crystal & space group & functional & cell volume per atom [Å3/atom] \\
\hline
Hf$_3$TaCN$_3$ & Pmmm & r²SCAN+SOC & 12 \\